Computed values

According to transition-state theory on rev-vdW-DF2//r2SCAN+rVV10 (no better than guessing on published processes), the initial uptake of RuO4 after the inhibitor bis(dimethylamino)dimethylsilane (100 Pa; a layer with a one-molecule gap in each cell wherever it stays) on adsorbate-free TiN(100) versus a-Si3N4 with coverages of 4.3 NH2 nm⁻² and 4.3 NH nm⁻² (10 Pa precursor partial pressure) (remark: this method missed its lab check on sticking probabilities; first steps on ideal surfaces, not a film's selectivity; one patch of a glass that a learned potential made; the slab has a lower form; this approach missed its lab check on selectivity; uptake on TiN(100) is rough) has a log10 of the uptake rate on TiN(100) over that on Si3N4 (150 °C) of 9.5 and a log10 of the uptake rate on TiN(100) over that on Si3N4 (250 °C) of 9.0.